Simulation summary

Q: What does HSE06 on r²SCAN+rVV10 geometries give for polar orthorhombic (Pca21) ZrO2 with uncompensated vacancies on 3.12% of the O sites ((001) film at 0% biaxial strain, Zr32O62 cell, uniform polarization reversal with the polar and spacer layers swapping roles)?
A: The theoretical band gap (at the transition state) is 1.98 eV.

Task: estimate the HSE06 on r²SCAN+rVV10 geometries result for a bilayer of PtSSe (S-Pt-Se from the bottom) in AbC AbC stacking (sites lettered from the bottom, anions in capitals) (remark: not checked against measurements).
Answer: theoretical band gap 1.29 eV